DFT results

m-ZrO$_2$, gold on the zirconium site, net spin 1 μB at charge -4 and 0 μB at charge -5 | DD-r²SCAN (remark: it has rearranged away from the named sites; one charge is never the lowest (negative U); an unsure charge correction; the host also self-traps holes; such barriers missed their lab check, and real ones can be far lower) | hole capture barrier from Marcus theory (initial charge state -5) 1.81 eV
bond-breaking step H$_2$O* → OH* + hydrogen adatom on ruthenium (0001) with a preadsorbed CO density of 9.8 nm⁻², 1.02 nm² cell | harmonic transition-state theory on optB88-vdW//rev-vdW-DF2 (remark: the same calculation in rev-vdW-DF2 missed its lab check on clean surfaces' barriers) | log10 of the forward rate constant in s⁻¹ at 200 °C 0.4 | log10 of the forward rate constant in s⁻¹ at 300 °C 2.6 | log10 of the forward rate constant in s⁻¹ at 400 °C 4.2 | 300 °C reverse rate constant per site at unit coverages, log10(k/s⁻¹) 1.6
diamond-cubic Ge, sulfur at a substitutional site complexed with interstitial oxygen, at the measured lattice, charge +1, spin 1/2, about C1 symmetry, nucleus: Ge with 4 Ge at 2.44 to 2.45 Å, 6.11 Å from the atom with the most spin | DFT-HSE06 (remark: the isotropic part lacks core polarization) | isotropic ⁷³Ge hyperfine constant -15.5 MHz | ⁷³Ge dipolar hyperfine constant T (A∥ = a$_{iso}$ + 2T) -0.96 MHz
amorphous form of AlOF, ligand transfer F* + SiCl(CH3)3 → Cl* + SiF(CH3)3, which hands Cl to a top Al atom (originally bonded to 4 F and 2 O), 1.39 nm² cell | HSE06-D3(BJ)//r²SCAN+rVV10 (remark: r2SCAN+rVV10 missed its lab check on barriers; a more strongly bound state lies off this path; one site of one small amorphous model; the starting site has a lower form) | overall energy barrier, desorption included (largest energy rise from any state to any later state) 1.31 eV